{"formula": "W (110), bare", "case": "reaction C4H11OSi* + H2O → SiMe3(OMe) + OH* at a full inhibitor layer of methoxytrimethylsilane (bound by SiMe3(OMe) → SiC4H11O* + ½ H2; 2.7 per nm²), cell footprint 1.48 nm², gas pressure set to 10 Pa", "xc": "transition-state theory on rev-vdW-DF2//r2SCAN+rVV10", "remark": "r2SCAN+rVV10 missed its lab check on layers' densities and losses; some of the layer's molecules broke further as it was packed", "kB T² d ln k/dT for the reaction from the adsorbed state at 250 °C [eV]": 0.48, "log k (base 10, k in s⁻¹) for the surface reaction from the adsorbed state at 250 °C": 6.5, "log10(k_rev/s⁻¹) at 250 °C": 2.1, "log10 of the reaction probability at 250 °C": -7.1}
{"formula": "amorphous SiO2 with 4.1 OH per nm²", "case": "reaction O-H* + Mo(NtBu)2(NMe2)2 → O-Mo(NtBu)2(NMe2)* + HNMe2 (Mo(NtBu)2(NMe2)2 = bis(tert-butylimido)bis(dimethylamido)molybdenum) at a full inhibitor layer of bis(dimethylamino)dimethylsilane (bound by SiMe2(NMe2)2 + H* → SiC4H12N* + C2H7N; 2.1 per nm²), less one molecule per cell,, 1.45 nm² cell, gas at 10 Pa", "xc": "transition-state theory on r2SCAN+rVV10", "remark": "not checked against measurements; from a constrained structure, not a true saddle; one patch of a glass that a learned potential made; the reference layer relaxed to a lower form; the slab has a lower form; with estimated vibrations", "kB T² d ln k/dT for the reaction from the adsorbed state at 250 °C [eV]": 0.35, "log10 of the pre-exponential factor for the reaction from the adsorbed state in s⁻¹ at 250 °C": 7.8, "log k (base 10, k in s⁻¹) for the surface reaction from the adsorbed state at 250 °C": 4.4, "log10(k_rev/s⁻¹) at 250 °C": 4.8, "log10 of the reaction probability at 250 °C": -7.8}
{"formula": "a-Si₃N₄ with an areal density of 4.3 per nm² for NH₂ and 4.3 per nm² for NH", "case": "reaction Ru(tmm)(CO)3 → Ru(tmm)(CO)2* + CO (Ru(tmm)(CO)3 = tricarbonyl(trimethylenemethane)ruthenium) at a full inhibitor layer of acetic acid (bound by AcOH + NH2* → C2H3O2* + NH3; 4.3 per nm²), less one molecule per cell,, cell footprint 1.16 nm², gas pressure set to 10 Pa", "xc": "transition-state theory on rev-vdW-DF2//r2SCAN+rVV10", "remark": "not checked against measurements; its edge-sharing tetrahedra may be unusually reactive; one patch of a glass that a learned potential made; the slab has a lower form; with estimated vibrations", "kB T² d ln k/dT for the reaction from the adsorbed state at 250 °C [eV]": 1.71, "log k (base 10, k in s⁻¹) for the surface reaction from the adsorbed state at 250 °C": -3.0, "log10(k_rev/s⁻¹) at 250 °C": 8.2, "log10 of the reaction probability at 250 °C": -16.4}
{"formula": "Ru (0001), bare", "case": "reaction Ru(cymene)(chd) → C16H21Ru* + H* (by C-H scission; Ru(cymene)(chd) = (1,3-cyclohexadiene)(p-cymene)ruthenium) at a full inhibitor layer of aniline (bound by aniline → C6H6N* + ½ H2; 1.9 per nm²), cell footprint 1.57 nm², gas pressure set to 10 Pa", "xc": "transition-state theory on r2SCAN+rVV10", "remark": "not checked against measurements; with estimated vibrations", "kB T² d ln k/dT for the reaction from the adsorbed state at 250 °C [eV]": 0.64, "log10 of the pre-exponential factor for the reaction from the adsorbed state in s⁻¹ at 250 °C": 12.3, "log k (base 10, k in s⁻¹) for the surface reaction from the adsorbed state at 250 °C": 6.1, "log10(k_rev/s⁻¹) at 250 °C": 7.6, "log10 of the reaction probability at 250 °C": -2.4}
{"formula": "amorphous Al₂O₃ with 7.2 OH/nm²", "case": "reaction [C6H13S]* + Mo(CO)6 → [C6H13S]Mo(CO)5* + CO at a full inhibitor layer of hexanethiol (bound by HexSH + OH* → C6H13S* + H2O; 4.5 per nm²), less one molecule per cell,, cell footprint 1.11 nm², gas pressure set to 10 Pa", "xc": "transition-state theory on HSE06-D3(BJ)//r2SCAN+rVV10", "remark": "not checked against measurements; one patch of a glass that a learned potential made; the slab has a lower form; with estimated vibrations", "kB T² d ln k/dT for the reaction from the adsorbed state at 250 °C [eV]": 2.50, "log k (base 10, k in s⁻¹) for the surface reaction from the adsorbed state at 250 °C": -11.9, "log10(k_rev/s⁻¹) at 250 °C": 2.6, "log10 of the reaction probability at 250 °C": -23.8}
{"formula": "bare TiN(100) slab", "case": "reaction Ru(dmbd)(CO)3 → Ru(dmbd)(CO)2* + CO* (Ru(dmbd)(CO)3 = tricarbonyl(2,3-dimethylbutadiene)ruthenium) at a full inhibitor layer of 3-hexyne (bound by hexyne → C6H9* + ½ H2; 2.8 per nm²), cell footprint 1.78 nm², gas pressure set to 10 Pa", "xc": "transition-state theory on rev-vdW-DF2//r2SCAN+rVV10", "remark": "not checked against measurements; an unconfirmed saddle; its electronic state is in doubt; with estimated vibrations", "kB T² d ln k/dT for the reaction from the adsorbed state at 250 °C [eV]": 2.37, "log k (base 10, k in s⁻¹) for the surface reaction from the adsorbed state at 250 °C": -9.7, "log10(k_rev/s⁻¹) at 250 °C": 4.2, "log10 of the forward rate per site in s⁻¹ at 250 °C, ignoring the reverse reaction": -21.0}
{"formula": "amorphous HfO₂ with 6.7 OH/nm²", "case": "reaction [C6H6N]* + HfCp2Cl2 → Cl* + [C6H6N]Hf(C5H5)2Cl (HfCp2Cl2 = dichlorobis(cyclopentadienyl)hafnium) at a full inhibitor layer of aniline (bound by aniline + OH* → C6H6N* + H2O; 4.2 per nm²), cell footprint 1.19 nm², gas pressure set to 10 Pa", "xc": "transition-state theory on optB88-vdW//r2SCAN+rVV10", "remark": "not checked against measurements; one patch of a glass that a learned potential made; with estimated vibrations", "kB T² d ln k/dT for the reaction from the adsorbed state at 250 °C [eV]": 2.11, "log k (base 10, k in s⁻¹) for the surface reaction from the adsorbed state at 250 °C": -6.9, "log10(k_rev/s⁻¹) at 250 °C": -5.4, "Arrhenius activation energy for product desorption into the gas phase at 250 °C [eV]": 1.33, "base-10 logarithm of the product desorption rate constant in s⁻¹ at 250 °C": 5.1, "log10 of the reaction probability at 250 °C": -17.0}
{"formula": "Cu (111), bare", "case": "reaction Hf(NMe2)4 → C8H23HfN4* + H* (by C-H scission; Hf(NMe2)4 = tetrakis(dimethylamido)hafnium) at a full inhibitor layer of butyl(dimethylamino)dimethylsilane (bound by SiMe2(nBu)(NMe2) → SiC8H20N* + ½ H2; 1.3 per nm²), cell footprint 1.48 nm², gas pressure set to 10 Pa", "xc": "transition-state theory on rev-vdW-DF2//r2SCAN+rVV10", "remark": "not checked against measurements; with estimated vibrations", "kB T² d ln k/dT for the reaction from the adsorbed state at 250 °C [eV]": 1.36, "log k (base 10, k in s⁻¹) for the surface reaction from the adsorbed state at 250 °C": -3.2, "log10(k_rev/s⁻¹) at 250 °C": 9.9, "log10 of the reaction probability at 250 °C": -16.2}